crystal  system  theory  remark  result
CH<sub>3</sub>CH adsorbed on the Si-terminated (10-11) surface of hexagonal MoSi<sub>2</sub>  -  rev-vdW-DF2  -  minimum adsorbate–surface C–Si distance 1.90 Å; intramolecular C–H bond length of the adsorbed species 1.10 Å; intramolecular C–C bond length of the adsorbed species 1.52 Å
InGaZnO<sub>4</sub> quenched into the amorphous state at 270 K ps⁻¹  In atom (bonded to 5 O; 3.39 Å from the defect) at interstitial H (charge -1; as a hydroxyl; nearest metals Zn at 2.4 Å, Zn at 2.5 Å, Ga at 2.5 Å, Zn at 2.9 Å and Zn at 3.1 Å)  HSE06 on r2SCAN geometries  such values missed their lab check, which had only other elements; a learned potential made the glass; metals trap two of the electrons, and in HSE06 such forms are almost never as stable as charge +1  ¹¹⁵In quadrupole coupling C_Q (eQV_zz/h) -154 MHz
RP Ba<sub>3</sub>Ti<sub>2</sub>O<sub>7</sub>  (001) film at 0% biaxial strain, space group Fmm2, the ideal Ruddlesden-Popper cell's axes a ≤ b  PBEsol on r2SCAN+rVV10 geometries  this method missed its lab check  optical relative permittivity parallel to a 5.49; b-axis optical permittivity 5.49; c-axis electronic dielectric constant 5.40
GaF<sub>3</sub>(01-12) with one added GaF<sub>3</sub> unit  reaction Ga(hfac)* + F* + Hhfac(g) → Ga(hfac)2* + HF(g) at the added Ga atom (originally bonded to 6 F), 2.01 nm² cell  rev-vdW-DF2//r2SCAN+rVV10  not checked against measurements  energy of reaction for ligand uptake -0.54 eV